DFT results

Q: What does DFT (PBEsol) give for rutile TiO$_2$ (I212121 film in (101) orientation, strained 0% along both in-plane directions) (remark: not checked against measurements; its symmetry isn't settled)?
A: The deformation energy vs. the unstressed lattice is 0.0 meV per formula unit and the avg. in-plane stress (tensile +, compressive −) is 0.0 GPa.